Computed values

We ran r2SCAN+rVV10 on RaBe2Cl6 (C2) and found that its net magnetic moment μ is 0.00 Bohr magnetons per atom.

We ran DFT (r2SCAN) on CaZnNBr (Cmcm) and found that its net magnetic moment μ is 0.00 Bohr magnetons per atom.